CaSn2Pb2S5 (space group Imm2); DFT-PBEsol (remark: doubtful: the cell and its end members may not have kept one structure); energy of mixing from CaPb4S5 and CaSn4S5 in the Immm structure 2.649 meV/atom